high-temperature clinoenstatite (magnesium metasilicate) (space group C2/c), P substituting for Si, at the defect's most favorable μ limit | r²SCAN with HSE06 band edges | formation energy (EF = Eg/2): 0.37 eV
CaZr(SO4)3 (space group R3c), H at an interstitial site, at the defect's most favorable μ limit | r²SCAN with HSE06 band edges | formation energy (EF = Eg/2): 0.76 eV
Au3ScO6 (space group P-1), C on O's site, site 2i at 0.18 0.14 0.65, in equilibrium with the phases into which the crystal would decompose | r²SCAN with HSE06 band edges (remark: further charges may be stable) | formation energy (EF = Eg/2): 7.21 eV
Sc2O2S (scandium oxysulphide) (space group P6_3/mmc), antisite O on the S sublattice, at the defect's most favorable μ limit | r²SCAN with HSE06 band edges | formation energy (EF = Eg/2): 1.39 eV